## gas-phase dissociation allyl⁻ → CH2=C=CH2 + H⁻, parent molecule: allyl radical
ωB97M-V//ωB97X-D3(BJ) results
remark: not checked against measurements
energy change on dissociation at 0 K: 2.10 eV

## anion dissociation (SiH3(NCO)⁻ → SiH2(NCO)⁻ + H, gas phase)
ωB97M-V//ωB97X-D3(BJ) results
remark: not checked against measurements; the ion is at best metastable
energy change on dissociation at 0 K: 1.59 eV

## gas-phase dissociation CuF(vtms)⁺ (rearranged) → CuF + SiMe3(vinyl)⁺, vtms: vinyltrimethylsilane
ωB97M-V//ωB97X-D3(BJ) results
remark: not checked against measurements; the double hybrid and the other functionals disagree
energy change on dissociation at 0 K: 2.30 eV

## fragmentation of gas-phase BCl3(OH2)⁺ to H2O⁺ and neutral BCl3
ωB97M-V//ωB97X-D3(BJ) results
remark: not checked against measurements
energy change on dissociation at 0 K: 2.50 eV

## gas-phase dissociation Ru(tBu-dad)⁺ → Ru + tBu-dad⁺, tBu-dad: 1,4-di-tert-butyl-1,4-diazabutadiene
ωB97M-V//ωB97X-D3(BJ) results
remark: not checked against measurements; an atom's spin-orbit lowering may be too small
energy change on dissociation at 0 K: 5.46 eV

## the gas-phase dissociation PbBr⁺ → Pb⁺ + Br
ωB97M-V//ωB97X-D3(BJ) results
remark: not checked against measurements
energy change on dissociation at 0 K: 2.34 eV

## anion dissociation (SiHBrI2⁻ → SiHBrI⁻ + I, gas phase)
ωB97M-V//ωB97X-D3(BJ) results
remark: not checked against measurements
energy change on dissociation at 0 K: 1.58 eV

## the gas-phase dissociation GeH2(OH)2⁺ → GeH2(OH) + OH⁺
ωB97M-V//ωB97X-D3(BJ) results
remark: not checked against measurements
energy change on dissociation at 0 K: 6.81 eV